Gd$_{8}$Rh$_{5}$C$_{12}$ [C2/m] by DFT-r2SCAN => mean Bader charge (Gd) 1.72 e, mean Bader charge (Rh) -0.56 e, mean Bader charge (C) -0.91 e
CaLaGa2 [Amm2] by DFT-r2SCAN => elastic constant (C44) 25.0 GPa, elastic constant (C55) 29.3 GPa, elastic constant (C66) 46.5 GPa
BaLa5Zn4 [P4/mmm] by DFT-r2SCAN => magnetic moment 0.21 μB/atom
Pd$_{2}$InF$_{8}$ [C2/m] by r²SCAN+rVV10 => mean Bader basin volume (Pd) 13.7 Å³, mean Bader basin volume (In) 11.1 Å³, mean Bader basin volume (F) 13.4 Å³
KIBrF [R3m] by r²SCAN+rVV10 shifted to the HSE06 gap => refractive index at 589 nm (across c) 1.60, refractive index at 589 nm (along c) 2.21
BaTiRuP$_{2}$ [I$\bar{4}$m2] by DFT-r2SCAN => mean interband ε2 from 800 to 2500 nm 14
CaNd$_{2}$Po$_{4}$ [P2/m] by r²SCAN+rVV10 => distance to the next valence band 0.00 eV
CaNi$_{2}$RhB [P4/mmm] by DFT-r2SCAN => field gradient Vzz (Ca) 1.30 ×10²¹ V/m², field gradient's asymmetry (Ca) 0.00, quadrupole coupling size (Ca) 1.28 MHz, highest NQR line (Ca) 0.275 MHz, field gradient Vzz (Ni) 2.07 ×10²¹ V/m², field gradient's asymmetry (Ni) 0.56
BaNpCl$_{6}$ [R$\bar{3}$] by DFT-HSE06 => calculated least direct gap 3.69 eV
Ta$_{2}$NiB$_{2}$ [P4/mbm] by DFT-r2SCAN => colour CIELAB (L*) 74, colour CIELAB (a*) 1, colour CIELAB (b*) 0.00, colour CIELAB (C*) 1
Sc$_{2}$NiPtSb$_{2}$ [Pm] by DFT-r2SCAN => mean Bader charge (Sc) 1.60 e, mean Bader charge (Ni) -0.83 e, mean Bader charge (Pt) -1.58 e, mean Bader charge (Sb) -0.39 e
Ni9IrGe2 [P4/mmm] by DFT-r2SCAN => field gradient Vzz (Ge) -0.17 ×10²¹ V/m², field gradient's asymmetry (Ge) 0.00, quadrupole coupling size (Ge) 0.789 MHz, highest NQR line (Ge) 0.131 MHz
Fe$_{5}$B$_{2}$As [I4/mcm] by DFT-r2SCAN => mean Bader basin volume (Fe) 10.1 Å³, mean Bader basin volume (B) 8.1 Å³, mean Bader basin volume (As) 16.1 Å³
SrCa$_{5}$P$_{4}$ [C2/m] by r²SCAN with spin–orbit coupling => valence spin splitting 0.00 meV, valence spin splitting coefficient α 0.00 eV Å, conduction spin splitting 0.00 meV, conduction spin splitting coefficient α 0.00 eV Å
Ta$_{5}$FeRu$_{6}$ [Immm] by DFT-r2SCAN => largest spin moment within a sphere 2.97 μB
Ca$_{2}$Au$_{5}$Zn$_{4}$ [Immm] by DFT-r2SCAN => field gradient Vzz (Ca) 1.26 ×10²¹ V/m², field gradient's asymmetry (Ca) 0.42, quadrupole coupling size (Ca) 1.24 MHz, highest NQR line (Ca) 0.261 MHz, field gradient Vzz (Zn) -5.15 ×10²¹ V/m², field gradient's asymmetry (Zn) 0.18
Ti$_{3}$NiIr$_{2}$ZnAl$_{2}$ [Amm2] by DFT-r2SCAN => electrons per atom (filled shells, Zn 3d) 9.9, band centre from the Fermi level (filled shells, Zn 3d) -7.25 eV, electrons per atom (filled shells, Al 3p) 2.5, band centre from the Fermi level (filled shells, Al 3p) -3.37 eV
AlThSbO6 [P312] by DFT-r2SCAN => volume 12.6 Å³/atom
BaLaMn2S5 [P4/mmm] by DFT-r2SCAN (remark: metallic, and in good metals electrons carry most of the heat) => bulk over shear modulus 2.46, longitudinal sound speed 4.67 km/s, transverse sound speed 2.40 km/s, mean sound speed 2.69 km/s, Debye temperature 281 K, minimum lattice thermal conductivity 0.65 W/(m K)
Y4AuZn2Al [R-3m] by DFT-r2SCAN => absorption of a small sphere in water (400 to 700 nm) 16 μm²/μm³, absorption of a small sphere in water (700 to 1350 nm) 6.7 μm²/μm³
Ca2MgBi2 [Cmc21] by r²SCAN+rVV10 shifted to the HSE06 gap => calculated onset above band gap 0.57 eV, onset of direct absorption at 10 per μm 2.08 eV, direct absorption at 589 nm 11 per μm, efficiency of an ideal solar cell 0.5 μm thick by direct absorption 15.8 %
Y$_{4}$Mg$_{7}$Si$_{6}$ [C2/m] by DFT-r2SCAN => permittivity at 633 nm (ε1) 6.7, permittivity at 633 nm (ε2) 20
LaCu$_{2}$Sb$_{2}$O$_{4}$S$_{2}$ [I4/mmm] by r²SCAN+rVV10 => volume 15.8 Å³/atom
ScTaS$_{4}$ [C2/m] by r²SCAN+rVV10 => quadrupole coupling size (Ta) 1395 MHz, highest NQR line (Ta) 294 MHz
FrGdZnTe$_{3}$ [Cmcm] by r²SCAN+rVV10 => energy above hull 0.0 meV/atom, density 6.23 g/cm³, formation energy with spin-orbit coupling -1.269 eV/atom
MgMnV$_{4}$O$_{12}$ [C2] by r²SCAN+U => elastic constant (C11) 74.1 GPa, elastic constant (C12) 28.4 GPa, elastic constant (C13) 49.3 GPa, elastic constant (C22) 48.6 GPa, elastic constant (C23) 34.1 GPa, elastic constant (C33) 101 GPa
Zr$_{2}$CuZn$_{6}$ [P$\bar{3}$m1] by DFT-r2SCAN => nearest neighbours (Cu–Zn) 2.44 Å, nearest neighbours (Zr–Zn) 2.91 Å
YCuHfS4 [Imma] by DFT-r2SCAN => bulk modulus 74 GPa
YRhGa$_{2}$ [Cmcm] by DFT-r2SCAN => mean Bader charge (Y) 1.69 e, mean Bader charge (Rh) -1.30 e, mean Bader charge (Ga) -0.20 e
Rb2NiRh3F12 [R-3m] by r²SCAN+U => quadrupole coupling size (Ni) 2.73 MHz, highest NQR line (Ni) 1.37 MHz, field gradient Vzz (Rh) 3.77 ×10²¹ V/m², field gradient's asymmetry (Rh) 0.64
TiRh$_{2}$Zn [P4/mmm] by DFT-r2SCAN => unscreened plasma energy of free electrons 2.50 eV, least unscreened plasma energy over polarisations 1.26 eV, lowest plasmon 12.45 eV, sunlight absorbed by an opaque piece 46 %, daylight through a 10 nm film 21 %, width of hyperbolic range 0.00 eV
Sc$_{2}$AlGeC [P4/mmm] by DFT-r2SCAN => bulk modulus 117 GPa